Calculated properties

interstitial Ag in amorphous Zr<sub>2</sub>Al<sub>2</sub>O<sub>7</sub>, charge 0, mean over cells
functional: r2SCAN
remark: a learned potential made the glass; charge or spin leaves the guest in some cells
Bader charge on the silver (Ag) atom at the migration transition state: 0.36 e
saddle-point net spin moment for migration: 1 μ_B
nearest-neighbour distance of Ag at the migration saddle point: 2.14 Å
transition-state strain energy of the glass matrix for migration: 2.81 eV

Mo (molybdenum) (space group No. 229), (100) cleavage through a layer of substitutional Ag on Mo sites, 2.52 Ag per nm² or 1 per 4 primitive cells of the plane, neutral cell, cut between atomic planes 1.58 Å apart, with Ag in the crystal before cleaving
functional: r2SCAN
remark: r2SCAN probably overstates the clean faces' magnetism
Ag Bader charge: -0.62 e
shortest silver-molybdenum distance: 2.787 Å
expansion perpendicular to the sheet: 0.01 Å

RhAl (rhodium aluminide) (space group No. 221), silver substituting for rhodium (Ag<sub>Rh</sub>)
functional: r2SCAN
Ag Bader charge: -1.13 e
local magnetic moment on Ag: 0 μ_B
V<sub>rel</sub>: 5.3 Å3
shortest silver-aluminum distance: 2.64 Å
shortest silver-rhodium distance: 2.98 Å

an extra Ag atom in organosilicate glass (SiCOH) with one methyl group to three Si, charge 0, mean over cells
functional: r2SCAN
remark: the glass is a bond-switching model
Bader charge on the silver (Ag) atom before migration: 0.08 e
total spin magnetic moment at the initial NEB endpoint: 1 μ_B
Ag nearest-neighbor distance before migration: 2.88 Å
initial-state strain energy of the glass matrix for migration: 0.01 eV